DFT results

When a (100)-oriented surface of LaGa<sub>3</sub>Al in I4mm, tetragonal (t<sub>film</sub> = 11.2 Å) is calculated with DFT (r2SCAN), the surface energy γ is 0.69 J m-2.
When BaMg9Al3 in C2/m is calculated with DFT (r2SCAN), the DOS near E<sub>F</sub> (about ±0.4 eV) is 0.389 states/eV per atom.
When substitutional As on the Te site (AsTe) in Be<sub>3</sub>ZnTe<sub>4</sub> in P-43m, cubic (1 in every 32 substituted) is calculated with r2SCAN+SOC (remark: doubtful: it includes the strain energy of another functional's geometry), the substitution energy E<sub>sub</sub> is 1.10 eV.
We ran TASK on substitutional Te on the Cl site (TeCl) in SrH<sub>12</sub>O<sub>6</sub>Cl<sub>2</sub> in P321, trigonal (1 in every 4 substituted) and found that its net μ<sub>spin</sub> per cell is 0.996 μ_B and its largest on-site spin moment is 0.509 μ_B.
When the neutral vanadium vacancy (Vac<sub>V</sub>) in HfTa<sub>4</sub>VC<sub>4</sub> in R-3m, rhombohedral (40-site supercell) is calculated with DFT-PBEsol, the DOS near E<sub>F</sub> (about ±0.4 eV) is 0.323 states/eV per atom.
We ran DFT (r2SCAN) on Cr5Fe3 in Cmmm and found that its magnetic moment per atom is 0.87 μB per atom.
When substitutional In on the Sn site (InSn) in SrSnTeO<sub>6</sub> in P312, trigonal (1 in every 6 substituted) is calculated with DFT (r2SCAN), the calculated largest energy gap near the Fermi level is 3.236 eV and the calculated HOMO-LUMO gap is 0.000 eV.
When the (010) surface of La2In in Pnma (11.1 Å film) is calculated with BEEF-vdW, the work function φ is 3.26 eV.
When a (11-20)-oriented film of CaZrP<sub>2</sub> (ca. 9 Å thick, in the ordered crystal's own setting) is calculated with optB88-vdW, the DOS near E<sub>F</sub> (about ±0.2 eV) is 0.258 states/eV per atom.
We ran DFT (r2SCAN) on a neutral Si interstitial in U4Re7Si6 in Im-3m (34-atom cell, from the pure elements) and found that its formation energy E<sub>f</sub> is 3.34 eV.
We ran DFT (r2SCAN) on Fe<sub>3</sub>Pd<sub>3</sub>PtNi<sub>2</sub> in Cm, monoclinic and found that its mass density is 11.13 g/cm³, its average nearest-neighbour interatomic distance is 2.575 Å, its a-axis lattice constant is 8.290 Å, its lattice parameter b is 3.820 Å, its unit-cell parameter c is 7.885 Å and its conventional unit cell angle β is 107.2 °.
When a (101)-oriented surface of Nb<sub>2</sub>Rh in I4/mcm, tetragonal (t<sub>film</sub> = 4.0 Å) is calculated with HISS, the DOS near E<sub>F</sub> (about ±0.2 eV) is 0.770 states/eV per atom.
We ran HISS on Ba<sub>3</sub>Sr<sub>2</sub>CaPd<sub>3</sub>Ag<sub>3</sub> in C2, monoclinic and found that its DOS near E<sub>F</sub> (about ±0.4 eV) is 0.424 states/eV per atom and its energy of mixing ΔE<sub>mix</sub> (reference states: BaSrPdAg and BaCaPdAg, both in space group Amm2) is 1.114 meV atom⁻¹.
When MoAl<sub>5</sub> in P6<sub>3</sub>22, hexagonal is calculated with hybrid DFT (HSE06), the DOS near E<sub>F</sub> (about ±0.4 eV) is 0.157 states/eV per atom.
We ran DFT (r2SCAN) on a (001)-oriented surface of Nb<sub>3</sub>CN<sub>2</sub> in Immm, orthorhombic (t<sub>film</sub> = 4.7 Å) (remark: doubtful) and found that its work function φ is 3.55 eV.
We ran DFT (r2SCAN) on MgZr<sub>6</sub>Bi<sub>2</sub> in P-62m, hexagonal and found that its enthalpy of formation is -0.23 eV/atom.
When substitutional Pt on the Ni site (PtNi) in Nb<sub>6</sub>NiAu in Pm-3, cubic (1 in every 4 substituted) is calculated with DFT-PBEsol, the DOS near E<sub>F</sub> (about ±0.4 eV) is 1.135 states/eV per atom.
We ran PET-OMat-S (machine-learned potential) on Ba<sub>2</sub>AuIn<sub>3</sub>Al<sub>4</sub> in P-4m2, tetragonal and found that its enthalpy of formation is -0.34 eV/atom.
We ran OFR2 on a (0001)-oriented surface of Pd<sub>3</sub>NiSb<sub>8</sub> in R-3, rhombohedral (t<sub>film</sub> = 11.1 Å) (remark: doubtful: it includes the strain energy of another functional's geometry) and found that its surface energy γ is 0.99 J m-2.
When As substituting for Se (next to 1 Cu, 2 Mn and 1 Rh) in CuMnRhSe4 in Imma (1 in 16) is calculated with DFT (r2SCAN) (remark: not the ground state), the DOS near E<sub>F</sub> (about ±0.4 eV) is 0.373 states/eV per atom, the spin polarisation in the vicinity of the Fermi level is 39.58 %, the net μ<sub>spin</sub> per cell is 11.7 μ_B and the largest on-site spin moment is 3.577 μ_B.
When the (010) surface of Ti3AuAl2 in Cmmm (5.9 Å film) is calculated with DFT (r2SCAN), the DOS near E<sub>F</sub> (about ±0.2 eV) is 1.286 states/eV per atom.
We ran DFT-PBEsol on a (010)-oriented surface of Hf<sub>2</sub>RuPdBi<sub>2</sub> in I-42d, tetragonal (t<sub>film</sub> = 6.8 Å) and found that its work function φ is 4.08 eV.
When a (0001)-oriented surface of V<sub>3</sub>Ru<sub>2</sub>Fe<sub>2</sub> in R-3m, rhombohedral (t<sub>film</sub> = 17.7 Å) is calculated with DFT-PBEsol, the DOS near E<sub>F</sub> (about ±0.2 eV) is 1.131 states/eV per atom, the spin polarisation in the vicinity of the Fermi level is -7.60 % and the largest on-site spin moment is 1.850 μ_B.
We ran HISS+SOC on a sheet of Ga3TeSeS in Cm (2 layers) and found that its calculated bandgap energy is 2.15 eV.